According to r2SCAN, LiCoAs in No. 62 has a highest magnetic moment on any atom of 0.75 μ_B, a magnetic polarization J of 0.00 T, a magnitude of the spin polarisation of the Fermi-level density of states of 0.0 % and an E(lowest non-FM order) − E(FM) of -6 meV per magnetic atom.